crystal; space group; system; functional; remark; result
hexagonal-diamond Ge; P63/mmc, No. 194; -; vdW-DF3-opt2; -; lowest optical phonon at the zone centre (negative if imaginary) 36.87 cm⁻¹
AgGaSiSe4; I-4, No. 82; -; PBEsol; without LO-TO splitting; top optical phonon 409 cm⁻¹
MnRuCoAl; F-43m, No. 216; -; HSE06; doubtful; "shear modulus (Hill average) 71.18 GPa; Young's modulus (Hill average) 180.8 GPa; elastic constant C11 196.6 GPa; elastic constant C12 98.26 GPa; elastic constant C44 91.24 GPa; Poisson's ratio (Hill average) 0.270"
AlSc2In; Cmcm, No. 63; -; PET-OMAD-S (machine-learned potential); doubtful: it relaxed to a cell whose proportions differ from the given one's by over 8%; "shear modulus (Hill average) 28.91 GPa; Young's modulus (Hill average) 76.58 GPa; Poisson's ratio (Hill average) 0.325; longitudinal speed of sound in a polycrystal 4.838 km/s; transverse speed of sound in a polycrystal 2.466 km/s; elastic Debye temperature 301.9 K"
Ba4CuZn; P4/mmm, No. 123; -; PBEsol; without LO-TO splitting; top optical phonon 113 cm⁻¹
Au2AlBSe4; I-4, No. 82; -; r2SCAN; without LO-TO splitting; top optical phonon 523 cm⁻¹
YGa2Cu3O6; C2/m, No. 12; -; AM05; doubtful: it includes the strain energy of another functional's geometry; energy of mixing from YCuO2 and GaCuO2 in the R-3m structure 54.89 meV/atom
GaCl3; R-3, No. 148; at 3 GPa; LDA; without LO-TO splitting; top optical phonon 333 cm⁻¹
Cs2Zn2SnTe4; C2/m, No. 12; -; r2SCAN; -; mean distance from the Zn site to its 4 nearest neighbours 2.717 Å
CdPbF6; R-3, No. 148; +3% biaxial strain in the (0001) plane; HSE06; doubtful: it relaxed to a cell whose proportions differ from the given one's by over 8%; lowest optical phonon at the zone centre (negative if imaginary) 52.08 cm⁻¹
TiOs2Sn; Fm-3m, No. 225; -; SevenNet-l3i5 (machine-learned potential); without LO-TO splitting; top optical phonon 226 cm⁻¹
HfMnCoGe; F-43m, No. 216; -; PET-OMat-S (machine-learned potential); -; "shear modulus (Hill average) 93.34 GPa; Young's modulus (Hill average) 242.1 GPa; elastic constant C11 348.4 GPa; elastic constant C12 123.9 GPa; elastic constant C44 82.50 GPa; Poisson's ratio (Hill average) 0.297"
Na2PdH6; Fm-3m; +2% uniaxial strain along [001]; PBEsol; -; volume 10.7 Å³ per atom
AgInCl4; I-4, No. 82; at 1.5 GPa; r2SCAN; -; "lattice constant a 5.358 Å; density 3.743 g/cm³; mean distance to the nearest neighbour 2.406 Å; shortest distance from In to its first shell of neighbours 2.378 Å; longest distance from In to its first shell of neighbours 2.378 Å; change in volume -11.20 %"
CsZnInBr2Cl4; C2, No. 5; -; PET-OMat-S (machine-learned potential); -; energy of formation -1.42 eV per atom
LaAlB2O6; R-3, No. 148; -; SevenNet-0 (machine-learned potential); -; energy of formation -2.96 eV per atom